[HSE] Sn2SSeTe2 (C2): theoretical direct band gap = 1.147 eV
[PET-MAD-S 1.6+D3(BJ) (machine-learned potential)] Li₆Au₂IBr₃ (C2): average volume per atom = 20.8 Å³ per atom